PdCs2I6 (space group No. 139), -0.5% isotropic strain within the (001) plane by DFT-PBEsol => energy difference ΔE with respect to the unstrained lattice 0.223 meV/atom, mean in-plane stress (negative in compression) -0.178 GPa
V2Ti2HfN5 (space group No. 71), shear strain of +4.5% between the [100] and [001] directions by SevenNet-l3i5 (machine-learned potential) => energy difference ΔE with respect to the unstrained lattice 8.534 meV/atom, τ 6.334 GPa
Cd5S4Se (space group Imm2), +1.2% uniaxial strain along [001] by Stillinger-Weber (force field) => energy difference ΔE with respect to the unstrained lattice 0.900 meV/atom, axial stress under uniaxial loading (tensile positive) 0.975 GPa
MgSrSe2 (space group No. 166), -1.5% isotropic strain within the (0001) plane by PET-MAD-S 1.6 (machine-learned potential) => energy difference ΔE with respect to the unstrained lattice 3.829 meV/atom, mean in-plane stress (negative in compression) -1.658 GPa
Nb3TaN4 (space group No. 5), shear strain of +1.5% between the [100] and [001] directions by MACE-MPA-0 (machine-learned potential) => energy difference ΔE with respect to the unstrained lattice 1.518 meV/atom, τ 2.967 GPa
Au3PdCu4Sn4 (space group Amm2), -2.25% uniaxial strain along [100] by DFT-PBEsol (remark: doubtful) => energy difference ΔE with respect to the unstrained lattice 4.345 meV/atom
BaSrTi2O6 (space group P4/mmm), +0.75% uniaxial strain along [001] by PET-OMat-S (machine-learned potential) => energy difference ΔE with respect to the unstrained lattice 0.512 meV/atom, axial stress under uniaxial loading (tensile positive) 1.717 GPa
V2HfO6 (space group No. 21), -1% isotropic strain within the (100) plane by SevenNet-l3i5 (machine-learned potential) => energy difference ΔE with respect to the unstrained lattice 0.706 meV/atom, mean in-plane stress (negative in compression) -0.528 GPa
SnTi2Ba3O9 (space group No. 25), uniaxial strain ∥ [100]: +1.6% by rigid-ion Morse (force field) (remark: doubtful) => energy difference ΔE with respect to the unstrained lattice 1.641 meV/atom, axial stress under uniaxial loading (tensile positive) 2.443 GPa
theta-Al2O3, uniaxial strain ∥ [001]: -2% by PET-OMAD-S (machine-learned potential) => energy difference ΔE with respect to the unstrained lattice 3.534 meV/atom, axial stress under uniaxial loading (tensile positive) -5.877 GPa
In3AlO6 (space group No. 146), -1.6% isotropic strain within the (11-20) plane by SevenNet-l3i5 (machine-learned potential) => energy difference ΔE with respect to the unstrained lattice 5.110 meV/atom, mean in-plane stress (negative in compression) -4.373 GPa
GeSi3O8 (space group No. 5), uniaxial strain ∥ [010]: +2.4% by rigid-ion Morse (force field) => energy difference ΔE with respect to the unstrained lattice 1.034 meV/atom, axial stress under uniaxial loading (tensile positive) 0.893 GPa
MoCSi (space group No. 107), -1.6% isotropic strain within the (001) plane by PET-OMat-S (machine-learned potential) => energy difference ΔE with respect to the unstrained lattice 3.548 meV/atom, mean in-plane stress (negative in compression) -2.324 GPa
CuS (space group No. 131), (001) in-plane biaxial strain of +3%, no out-of-plane cell relaxation by PET-MAD-S 1.6 (machine-learned potential) => energy difference ΔE with respect to the unstrained lattice 14.38 meV/atom, mean in-plane stress (negative in compression) 4.078 GPa
In3AlN4 (space group Pm), -1.5% biaxial strain in the (001) plane by PET-OMAD-S (machine-learned potential) => energy difference ΔE with respect to the unstrained lattice 5.044 meV/atom, mean in-plane stress (negative in compression) -3.841 GPa
cubic Li2S, -1% isotropic strain within the (001) plane by AM05 => energy difference ΔE with respect to the unstrained lattice 0.921 meV/atom, mean in-plane stress (negative in compression) -0.962 GPa
Cu2Co3 (space group No. 164), uniaxial strain ∥ [0001]: +1.2% by MACE-MPA-0 (machine-learned potential) => energy difference ΔE with respect to the unstrained lattice 1.316 meV/atom, axial stress under uniaxial loading (tensile positive) 3.088 GPa
CoZrP2 (space group P4/nmm), +2% uniaxial strain along [001] by MACE-MPA-0 (machine-learned potential) => energy difference ΔE with respect to the unstrained lattice 2.578 meV/atom, axial stress under uniaxial loading (tensile positive) 3.024 GPa
AlGaN2 (space group No. 156), +0.75% isotropic strain within the (0001) plane by MACE-MPA-0+D3(BJ) (machine-learned potential) => energy difference ΔE with respect to the unstrained lattice 1.618 meV/atom, mean in-plane stress (negative in compression) 3.095 GPa
Ru2NbTi (space group No. 123), uniaxial strain ∥ [110]: -1.5% by PET-OMat-S (machine-learned potential) => energy difference ΔE with respect to the unstrained lattice 2.129 meV/atom, axial stress under uniaxial loading (tensile positive) -2.949 GPa
Zn2AsBr (space group R3m), +2.25% shear strain between [0001] and [1-100] by PET-OMat-S (machine-learned potential) (remark: doubtful: it relaxed to a cell whose proportions differ from the given one's by over 8%) => energy difference ΔE with respect to the unstrained lattice 0.755 meV/atom, τ 0.037 GPa
AlInAsP (space group No. 25), (001) in-plane biaxial strain of -3%, no out-of-plane cell relaxation by PET-MAD-S 1.6 (machine-learned potential) => energy difference ΔE with respect to the unstrained lattice 21.75 meV/atom, mean in-plane stress (negative in compression) -5.082 GPa
SnSi5 (space group No. 156), -2.4% isotropic strain within the (0001) plane by PET-OMAD-S (machine-learned potential) => energy difference ΔE with respect to the unstrained lattice 12.55 meV/atom, mean in-plane stress (negative in compression) -3.880 GPa
InGa6AlN8 (space group Cm), +3% uniaxial strain along [100] by GFN1-xTB (tight binding) => energy difference ΔE with respect to the unstrained lattice 5.399 meV/atom, axial stress under uniaxial loading (tensile positive) 4.298 GPa
SnGe2SiO8 (space group Immm), +1.5% uniaxial strain along [001] by SevenNet-0 (machine-learned potential) => energy difference ΔE with respect to the unstrained lattice 2.202 meV/atom, axial stress under uniaxial loading (tensile positive) 4.605 GPa
Se (space group No. 152), -2% isotropic strain within the (0001) plane by PBE+D3(BJ) => energy difference ΔE with respect to the unstrained lattice 2.231 meV/atom, mean in-plane stress (negative in compression) -0.704 GPa
AgW3 (space group No. 10), +2% isotropic strain within the (010) plane by PET-OMAD-S (machine-learned potential) => energy difference ΔE with respect to the unstrained lattice 15.93 meV/atom, mean in-plane stress (negative in compression) 7.656 GPa
GeSb2Te4, 2D slab, εyy = +1%, other strain components zero, y in-plane and ⊥ shortest lattice vector by DFT-r2SCAN => energy difference ΔE with respect to the unstrained lattice 0.540 meV/atom, in-plane uniaxial stress (+ tensile, − compressive) 0.889 N/m
WSe2, sheet, +2.4% biaxial strain in its plane by GFN1-xTB (tight binding) => energy difference ΔE with respect to the unstrained lattice 14.41 meV/atom, mean normal membrane stress (tension positive) 2.851 N/m
GeSi5 (space group Imm2), +3% uniaxial strain along [001] by Tersoff (force field) => energy difference ΔE with respect to the unstrained lattice 5.509 meV/atom, axial stress under uniaxial loading (tensile positive) 2.925 GPa
Ga4Se3S (space group No. 160), -1.6% isotropic strain within the (0001) plane by PET-OMat-S+D3(BJ) (machine-learned potential) => energy difference ΔE with respect to the unstrained lattice 4.771 meV/atom, mean in-plane stress (negative in compression) -2.106 GPa
Mo4S5Se3 (space group No. 156), +1% isotropic strain within the (0001) plane by rev-vdW-DF2 => energy difference ΔE with respect to the unstrained lattice 2.611 meV/atom, mean in-plane stress (negative in compression) 2.345 GPa